Crystal & System & Method & Remark & Closest bonding distance of adsorbate Pt to surface Mo [Å] & Closest bonding distance of adsorbate C to surface Mo [Å] & Closest bonding distance of adsorbate H to surface Mo [Å] & Largest adsorption-induced change in Pt-C bond length [Å] & Largest adsorption-induced change in C-H bond length [Å] & Largest change in d(C–C) from the free to the adsorbed molecule [Å] \\
\hline
Pt(MeCp)Me3 adsorbed on bare Mo(110) & coverage 0.89 per nm², intact & r2SCAN+rVV10 & partly dissociated, with a bond stretched by over 18% & 2.66 & 2.29 & 2.02 & 2.044 & 0.076 & 0.033 \\